{"compound": "Ni2AlO4", "space_group": "Fd-3m", "system": "(310) surface", "method": "DFT-r2SCAN", "surface energy [J m-2]": 1.54}